First-principles data

| Crystal | Case | Theory | Remark | Result |
|---|---|---|---|---|
| clean Pd(111) | N atom (in C2H6N; bonded to 2 C, and to 2 Pd of the surface) of the adsorbed product of the step SiMe3(NMe2) → SiMe3* + NMe2*, surface coverage 0.95 nm⁻² | r2SCAN+rVV10 | the product may have lower forms | shortest N–C bond length 1.46 Å; distance from N to its farthest bonded C neighbor 1.47 Å; N(adsorbate)-Pd(surface) bond distance 2.09 Å; vertical distance above the highest heavy atom of the adsorbate-free surface 1.7 Å |
| Ru(0001), with a quarter layer of O in hcp hollows (2×2) | N atom (bonded to 2 C and Ta; one of 5 alike) of intact adsorbed Ta(NMe2)5, coverage 0.99 per nm² | r2SCAN+rVV10 | - | shortest N–C bond length 1.41 Å; distance from N to its farthest bonded C neighbor 1.46 Å; bond distance R(N–Ta) 2.06 Å; vertical distance above the highest heavy atom of the adsorbate-free surface 2.7 Å |
| hydroxylated monoclinic HfO2(-111), with 2.3 terminal OH and 2.3 bridging OH per nm² | N atom (bonded to 3 C, and to Hf of the surface) of intact adsorbed NMe3, coverage 0.76 per nm² | r2SCAN+rVV10 | - | shortest N–C bond length 1.47 Å; distance from N to its farthest bonded C neighbor 1.48 Å; N(adsorbate)-Hf(surface) bond distance 2.50 Å; vertical distance above the highest heavy atom of the adsorbate-free surface 0.7 Å |
| (111) face of TiN with NH filling all positions of the missing next nitrogen layer | N atom (in C6H18HfN3; bonded to 2 C and Hf; accepting an H bond from N; one of 3 alike) of the adsorbed product of the step N-H* + Hf(NMe2)4 → N-Hf(NMe2)3* + HNMe2, surface coverage 1.08 nm⁻² | r2SCAN+rVV10 | an idealized termination; the product may have lower forms | shortest N–C bond length 1.44 Å; distance from N to its farthest bonded C neighbor 1.45 Å; bond distance R(N–Hf) 2.09 Å; H···acceptor distance of the hydrogen bond accepted from N 2.20 Å; vertical distance above the highest heavy atom of the adsorbate-free surface 2.7 Å |
| bare α-Al2O3(0001) | N atom (bonded to 2 C and Si, and to Al of the surface) of intact adsorbed SiH3(NiPr2), coverage 0.73 per nm² | r2SCAN+rVV10 | at best metastable, as a reacted form is lower | shortest N–C bond length 1.53 Å; distance from N to its farthest bonded C neighbor 1.54 Å; bond distance R(N–Si) 1.82 Å; N(adsorbate)-Al(surface) bond distance 2.04 Å; vertical distance above the highest heavy atom of the adsorbate-free surface 2.4 Å |
| hydroxyl-covered anatase TiO$_{2}$(001) with a terminal OH density of 4.7 × 10¹⁴ cm⁻² | N atom (in C4H13N2OTi; bonded to 2 C and Ti; one of 2 alike) of the adsorbed product of the step O-Ti(NMe2)3* + H2O → O-Ti(NMe2)2(OH)* + HNMe2 (earlier: Ti(NMe2)4 binds at O-H and loses NMe2 as HNMe2), surface coverage 0.78 nm⁻² | r2SCAN+rVV10 | the real surface's full reconstruction is left out; the product may have lower forms | shortest N–C bond length 1.44 Å; distance from N to its farthest bonded C neighbor 1.45 Å; bond distance R(N–Ti) 1.90 Å; vertical distance above the highest heavy atom of the adsorbate-free surface 2.8 Å |
| a-InGaZnO$_{4}$ functionalized with OH at 6.9 groups/nm² | N atom (in C6H18HfN3; bonded to 2 C and Hf; one of 2 alike) of the adsorbed product of the step O-H* + Hf(NMe2)4 → O-Hf(NMe2)3* + HNMe2, surface coverage 0.86 nm⁻² | r2SCAN+rVV10 | one small patch, and a learned potential made the glass; the surface is metastable, as it has a lower form; the product may have lower forms | shortest N–C bond length 1.44 Å; distance from N to its farthest bonded C neighbor 1.45 Å; bond distance R(N–Hf) 2.05 Å; vertical distance above the highest heavy atom of the adsorbate-free surface 2.6 Å |
| clean Mo(110) | N atom (bonded to 2 C, and to 2 Mo of the surface) of intact adsorbed imidazole, surface coverage 0.89 nm⁻² | r2SCAN+rVV10 | - | shortest N–C bond length 1.42 Å; distance from N to its farthest bonded C neighbor 1.45 Å; shortest adsorbate–surface N–Mo distance 2.16 Å; max. N-Mo bond length (adsorbate-substrate) 2.25 Å; vertical distance above the highest heavy atom of the adsorbate-free surface 1.7 Å |
| dried amorphous SiO2, with strained, exposed Si and 1.4 free OH per nm² | N atom (bonded to 2 C and Si, and to Si of the surface) of intact adsorbed trimethyl(pyrrolidino)silane, coverage 0.69 per nm² | r2SCAN+rVV10 | one small patch, and a learned potential made the glass; the surface is metastable, as it has a lower form | shortest N–C bond length 1.52 Å; distance from N to its farthest bonded C neighbor 1.53 Å; bond distance R(N–Si) 1.86 Å; N(adsorbate)-Si(surface) bond distance 1.96 Å; vertical distance above the highest heavy atom of the adsorbate-free surface 0.4 Å |
| gaseous (N,N'-diisopropylacetamidinato)copper dimer ([Cu(iPr-amd)]2) | N atom (bonded to 2 C and Cu; one of 4 alike), in the isolated-molecule limit | r2SCAN+rVV10 | - | shortest N–C bond length 1.33 Å; distance from N to its farthest bonded C neighbor 1.46 Å; bond distance R(N–Cu) 1.86 Å |
| gaseous tris(N,N'-diisopropylformamidinato)indium (In(iPr-fmd)3) | N atom (bonded to 2 C and In; one of 6 alike), in the isolated-molecule limit | r2SCAN+rVV10 | - | shortest N–C bond length 1.32 Å; distance from N to its farthest bonded C neighbor 1.45 Å; bond distance R(N–In) 2.26 Å |
| clean Ir(111) | N atom (bonded to 2 C and Zr, and to Ir of the surface; one of 3 alike) of intact adsorbed ZrCp(NMe2)3, surface coverage 0.98 nm⁻² | r2SCAN+rVV10 | at best metastable, as a reacted form is lower | shortest N–C bond length 1.46 Å; distance from N to its farthest bonded C neighbor 1.47 Å; bond distance R(N–Zr) 2.19 Å; N(adsorbate)-Ir(surface) bond distance 2.18 Å; vertical distance above the highest heavy atom of the adsorbate-free surface 2.4 Å |
| gaseous N,N-dimethylpropylamine (NMe2Pr) | N atom (bonded to 3 C), in the isolated-molecule limit | r2SCAN+rVV10 | - | shortest N–C bond length 1.45 Å; distance from N to its farthest bonded C neighbor 1.46 Å |
| Si-terminated bare CoSi$_{2}$(111) surface (outermost trilayer Si-Co-Si) | N atom (in C6H16NSi; bonded to 2 C and Si, and to Si of the surface) of reacted SiH3(NiPr2) (split into C6H16NSi (on Co and Si) and H (on Co and Si)), surface coverage 0.91 nm⁻² | r2SCAN+rVV10 | other products may be lower | shortest N–C bond length 1.51 Å; distance from N to its farthest bonded C neighbor 1.52 Å; bond distance R(N–Si) 1.85 Å; N(adsorbate)-Si(surface) bond distance 2.17 Å; vertical distance above the highest heavy atom of the adsorbate-free surface 2.3 Å |
| monoclinic ZrO$_{2}$(-111) hydroxylated to 4.5 bridged OH groups/nm² | N atom (in C6H18N3Zr; bonded to 2 C and Zr) of the adsorbed product of the step O-H* + Zr(NMe2)4 → O-Zr(NMe2)3* + HNMe2, surface coverage 0.75 nm⁻² | r2SCAN+rVV10 | the product may have lower forms | shortest N–C bond length 1.44 Å; distance from N to its farthest bonded C neighbor 1.45 Å; bond distance R(N–Zr) 2.09 Å; vertical distance above the highest heavy atom of the adsorbate-free surface 3.3 Å |
| gaseous 2-dimethylaminoethanol (Hdmae) | N atom (bonded to 3 C), in the isolated-molecule limit | r2SCAN+rVV10 | - | shortest N–C bond length 1.45 Å; distance from N to its farthest bonded C neighbor 1.46 Å |
| clean (100) surface of silicon with p(2×2) ordering of buckled dimers | N atom (bonded to 2 C and Ti; one of 2 alike) of intact adsorbed Ti(NMe2)4, surface coverage 0.85 nm⁻² | r2SCAN+rVV10 | partly dissociated, with a bond stretched by over 18% | shortest N–C bond length 1.45 Å; distance from N to its farthest bonded C neighbor 1.46 Å; bond distance R(N–Ti) 1.93 Å; vertical distance above the highest heavy atom of the adsorbate-free surface 3.3 Å |
| bare NiAl (110) substrate | N atom (bonded to 2 C and Hf, and to Al of the surface) of intact adsorbed HfCp(NMe2)3, surface coverage 1.08 nm⁻² | r2SCAN+rVV10 | - | shortest N–C bond length 1.48 Å; distance from N to its farthest bonded C neighbor 1.49 Å; bond distance R(N–Hf) 2.28 Å; N(adsorbate)-Al(surface) bond distance 2.09 Å; vertical distance above the highest heavy atom of the adsorbate-free surface 2.6 Å |
| bare RuAl(110) | N atom (in C4H12N2Si; bonded to 2 C and Si) of reacted SiH2(NMe2)2 (split into C4H12N2Si (on Al and Ru) and 2 × H (on Ru)), coverage 1.00 per nm² | r2SCAN+rVV10 | other products may be lower | shortest N–C bond length 1.45 Å; distance from N to its farthest bonded C neighbor 1.46 Å; bond distance R(N–Si) 1.73 Å; vertical distance above the highest heavy atom of the adsorbate-free surface 3.3 Å |
| bare (10-10) facet of hexagonal wurtzite ZnO | N atom (in C9H24HfN3; bonded to 2 C and Hf) of the adsorbed product of the step Hf(NEtMe)4 → Hf(NEtMe)3* + NEtMe*, surface coverage 0.75 nm⁻² | r2SCAN+rVV10 | the product may have lower forms | shortest N–C bond length 1.45 Å; distance from N to its farthest bonded C neighbor 1.46 Å; bond distance R(N–Hf) 2.08 Å; vertical distance above the highest heavy atom of the adsorbate-free surface 3.8 Å |
| β-phase Ga$_{2}$O$_{3}$ (010) facet with a hydroxyl layer of 5.8 terminally bound and 5.8 bridge-bonded OH per nm² | N atom (in C9H24HfN3; bonded to 2 C and Hf; one of 3 alike) of the adsorbed product of the step O-H* + Hf(NEtMe)4 → O-Hf(NEtMe)3* + HNEtMe, surface coverage 0.73 nm⁻² | r2SCAN+rVV10 | the product may have lower forms | shortest N–C bond length 1.45 Å; distance from N to its farthest bonded C neighbor 1.46 Å; bond distance R(N–Hf) 2.08 Å; vertical distance above the highest heavy atom of the adsorbate-free surface 1.3 Å |
| clean Al(111) | N atom (bonded to 2 C and Hf, and to Al of the surface; one of 2 alike) of intact adsorbed Hf(NMe2)4, surface coverage 0.91 nm⁻² | r2SCAN+rVV10 | - | shortest N–C bond length 1.47 Å; distance from N to its farthest bonded C neighbor 1.48 Å; bond distance R(N–Hf) 2.35 Å; N(adsorbate)-Al(surface) bond distance 1.98 Å; vertical distance above the highest heavy atom of the adsorbate-free surface 2.5 Å |
| clean (100) surface of germanium with p(2×2) ordering of buckled dimers | N atom (in C3H8N; bonded to 2 C, and to Ge of the surface) of the adsorbed product of the step Hf(NEtMe)4 → Hf(NEtMe)3* + NEtMe*, surface coverage 0.78 nm⁻² | r2SCAN+rVV10 | the product may have lower forms | shortest N–C bond length 1.44 Å; distance from N to its farthest bonded C neighbor 1.45 Å; N(adsorbate)-Ge(surface) bond distance 1.87 Å; vertical distance above the highest heavy atom of the adsorbate-free surface 1.3 Å |